Simulation summary

At the GAM level, CsBe₄P₃ [P4/mmm, tetragonal] shows a me* of 0.20 m₀.
At the r2SCAN level, Ge₅Si₂C [P3m1, trigonal] shows a lowest zone-center optical phonon frequency (negative if imaginary) of 63.23 cm⁻¹.